At the PBEsol, with the gap widened to HSE06's level, delafossite copper aluminum dioxide [R-3m, No. 166] shows an electronic part of the relative permittivity after widening the bandgap to that of HSE06 of 4.7 and a static relative permittivity ε_r with the bandgap opened to match HSE06 of 8.5.
According to r²SCAN+rVV10, the (0 0 1) Pd5AlI2 surface [I4/mmm, No. 139] has a work function φ of 4.65 eV.
At the DFT-r2SCAN level, the (1 0 0) VW2Mo2 surface [C2/m, No. 12] shows a work function φ of 4.19 eV.
At the DFT-r2SCAN level, the (331) surface of ScNi2In [Fm-3m] (no spin) shows a γ_surf of 1.60 J/m².